Calculated properties

compound, case, theory, remark, result
oxygen vacancy in TiN(001)/m-HfO2(010)/TiN(001) stack with 3.7 extra O atoms per nm², "site in the monoclinic-phase HfO2 film with 3 Hf bonds, 6.7 Å from the electrode's outermost plane at interface 2, 9.4×10¹³ cm⁻²", LAK, one site in one model, "defect charge q for the Fermi level at that of the electrode 2 e; electron transfer to the electrode from the defect (QTAIM/Bader), number of electrons 1.10"
oxygen vacancy in an Mo(110)/m-HfO2(010)/Mo(110) electrode stack, "site in the monoclinic-phase HfO2 film with 3 Hf bonds, 9.6 Å from the electrode's outermost plane at interface 2, 9.4×10¹³ cm⁻²", DFT-HSE06, one site in one model, "defect charge q for the Fermi level at that of the electrode 0.00 e; electron transfer to the electrode from the defect (QTAIM/Bader), number of electrons 0.00; smallest Hf-Hf separation across the vacancy 3.29 Å"
"O vacancy in a stack of amorphous SiO2 sandwiched between W(110) electrodes, with an excess of 1.8 O per nm²", "2-fold Si-coordinated site in a-SiO2, 5.7 Å from the electrode's outermost plane at interface 1, 8.8×10¹³ cm⁻²", LAK, one site in one model, "defect charge q for the Fermi level at that of the electrode 0.00 e; electron transfer to the electrode from the defect (QTAIM/Bader), number of electrons 0.02"
interstitial H in a stack of monoclinic ZrO2(010) between TiN(001) electrodes with 5.5 more O per nm², "7.6 Å from the electrode's outer plane at interface 1, in the monoclinic ZrO2, 9.2×10¹³ per cm²", LAK, one site in one model, "defect charge q for the Fermi level at that of the electrode 1 e; electron transfer to the electrode from the defect (QTAIM/Bader), number of electrons 0.38; Bader charge on H 0.58 e"
F_O in the Ru(0001)/a-SiO2/Ru(0001) stack with 1.1 excess O per nm², "2-fold Si-coordinated site in a-SiO2, 7.2 Å from the electrode's outermost plane at interface 1, 10.5×10¹³ cm⁻²", DFT-HSE06, one site in one model; another charge is nearly as low; includes a false magnetism of the electrode, "defect charge q for the Fermi level at that of the electrode 0.00 e; electron transfer to the electrode from the defect (QTAIM/Bader), number of electrons 0.02; length of the shortest bond formed by the F atom, with Si 1.57 Å; Bader charge on F -0.87 e"
hydrogen interstitial in an amorphous HfO2 capacitor stack with Pt(111) electrodes, "at interface 1, 8.9 Å from the electrode's outer plane, in amorphous HfO2, 9.9×10¹³ per cm²", DFT-r2SCAN, one site in one model; the charge is unsure, defect charge q for the Fermi level at that of the electrode 1 e
an O vacancy in a stack of amorphous HfO2 between TaN(001) electrodes, "7.2 Å from the electrode's outer plane at interface 2, in the amorphous HfO2, at a site bonded to 3 Hf, 8.0×10¹³ per cm²", DFT-r2SCAN, one site in one model, "defect charge q for the Fermi level at that of the electrode 0.00 e; electron transfer to the electrode from the defect (QTAIM/Bader), number of electrons 0.00; smallest Hf-Hf separation across the vacancy 3.21 Å"
O vacancy in a stack of orthorhombic Hf0.5Zr0.5O2 between W(001) electrodes with 6.0 more O per nm², "in orthorhombic Hf0.5Zr0.5O2, 4.6 Å from the outermost electrode plane at interface 1, site coordinated by 2 Hf and 1 Zr, 7.5×10¹³ cm⁻²", DFT-HSE06, one site in one model, "defect charge q for the Fermi level at that of the electrode 2 e; electron transfer to the electrode from the defect (QTAIM/Bader), number of electrons 0.77; shortest distance d(Hf–Zr) across the vacancy site 3.83 Å"
Al in place of Hf in a stack of (001) monoclinic HfO2 between (001) Ti3AlC electrodes, "site in the monoclinic-phase HfO2 film with 7 O bonds, 5.2 Å from the electrode's outermost plane at interface 1, 7.5×10¹³ cm⁻²", LAK, one site in one model, "defect charge q for the Fermi level at that of the electrode -1 e; electron transfer to the electrode from the defect (QTAIM/Bader), number of electrons -0.16; Bader charge on Al 2.60 e"
"O vacancy in a stack of amorphous Al2O3 sandwiched between W(110) electrodes, with an excess of 6.2 O per nm²", "3-fold Al-coordinated site in a-Al2O3, 7.9 Å from the electrode's outermost plane at interface 2, 8.8×10¹³ cm⁻²", DFT-HSE06, one site in one model, defect charge q for the Fermi level at that of the electrode 2 e; smallest Al-Al separation across the vacancy 3.10 Å
C-for-O substitution in the amorphous Al2O3 layer of an Mo(110)-electrode stack, "3-fold Al-coordinated site in a-Al2O3, 7.9 Å from the electrode's outermost plane at interface 1, 8.9×10¹³ cm⁻²", DFT-HSE06, one site in one model; includes another atom's leaving its site, "defect charge q for the Fermi level at that of the electrode 1 e; electron transfer to the electrode from the defect (QTAIM/Bader), number of electrons 0.31; length of the shortest bond formed by the C atom, with O 1.46 Å; Bader charge on C -0.95 e"
an O vacancy in a stack of monoclinic HfO2(010) between W(110) electrodes with 5.6 more O per nm², "4.6 Å from the electrode's outer plane at interface 2, in the monoclinic HfO2, at a site bonded to 3 Hf, 9.4×10¹³ per cm²", DFT-r2SCAN, one site in one model, "defect charge q for the Fermi level at that of the electrode 1 e; electron transfer to the electrode from the defect (QTAIM/Bader), number of electrons 0.41; smallest Hf-Hf separation across the vacancy 3.46 Å"
N_O in the Mo(110)/a-SiO2/Mo(110) stack with 1.8 excess O per nm², "2-fold Si-coordinated site in a-SiO2, 4.7 Å from the electrode's outermost plane at interface 1, 8.9×10¹³ cm⁻²", LAK, one site in one model, "defect charge q for the Fermi level at that of the electrode -1 e; electron transfer to the electrode from the defect (QTAIM/Bader), number of electrons -0.38; Bader charge on N -2.37 e"
substitutional La_Hf defect in an o-Hf0.5Zr0.5O2 stack with TiN(111) contacts on both sides and 5.6×10¹⁴ cm⁻² of additional O, "in Hf0.5Zr0.5O2 (orthorhombic), d = 7.7 Å from the electrode surface plane at interface 1, site coordinated to 7 O, 6.3×10¹³ defects per cm²", LAK, one site in one model; the oxide holds a little charge at the Fermi level, defect charge q for the Fermi level at that of the electrode -2 e
O site occupied by F in a stack of amorphous Al2O3 between two TaN(001) contacts with an extra 4.8 O per nm², "3-fold Al-coordinated site in a-Al2O3, 8.9 Å from the electrode's outermost plane at interface 1, 8.0×10¹³ cm⁻²", DFT-r2SCAN, one site in one model, "defect charge q for the Fermi level at that of the electrode 1 e; electron transfer to the electrode from the defect (QTAIM/Bader), number of electrons 0.39; Bader charge on F -0.95 e; length of the shortest bond formed by the F atom, with Al 1.79 Å"